Computed values

## α-cristobalite SiO2(101) with 4.9 single silanols per nm², band of the torsion of OH bonded to Ta (the lower in wavenumber of 2 such; one mode per cell) at the reacting site before the step Ta-O-H* + HfCl4 → Ta-O-HfCl3* + HCl (earlier: TaCl5 binds at O-H and loses Cl as HCl, then H2O replaces the grafted group's Cl with OH, releasing HCl (four times)), 1.6 nm² cell
GGA-PBEsol results
remark: such values missed their lab check in r2SCAN+rVV10; less sure, as it couples to atoms that were held
harmonic wavenumber: 477 cm-1